First-principles data

Calculations on Sr2UNiO6 (Fm-3m) with r2SCAN yield a bulk modulus of 135 GPa.
With EAM (force field), we obtain for the (110) facet of Pd8Cu intermetallic (I4/mmm, #139) (film 17.3 angstroms in thickness) a surface energy σ of 1.67 J/m2.